First-principles data

Compound; Space group; System; experiment; Functional; Remark; Result
SrCu2O3; Cmmm; -3% uniaxial strain along [001]; -; DFT (LDA); -; density of states within about 0.2 eV of the Fermi energy 0.307 states/eV per atom
TiSiO4; I41/a; +3% uniaxial strain along [110]; -; DFT (PBEsol); doubtful; conduction-band effective mass 3.58 m0
C₆Cl₂P₂S₄; P2₁/c, no. 14; -; -; r2SCAN+D3(BJ); -; ΔE_f 0.09 eV atom⁻¹
CuPbF₆; R3̄, no. 148; -; -; DFT (r2SCAN); -; "density of states within about 0.4 eV of the Fermi energy 0.265 states/eV per atom; spin polarisation near the Fermi level -98.17 %; max. atomic spin moment m_s 0.841 μB"
CdHgTiSe₄; I4̄, no. 82; -; -; TM; -; conduction-band effective mass 0.62 m0
BaAl₂Hf₂O₈; P3̄, no. 147; on the lattice of BaAl2Ti2O8; -; evGW0@PBEsol; -; computed E_g 6.36 eV
Tl₂PdF₃Br; Amm2, no. 38; -; -; DFT (PBEsol); -; "shear sound speed (polycrystalline) 1.077 km s⁻¹; Debye characteristic temperature from elastic data 129.2 K"
SnSe; P6₃mc, no. 186; -; SnSe (Pnma): formation enthalpy -88.6 kJ/mol; DFT (PBEsol); -; ΔE_f -0.29 eV atom⁻¹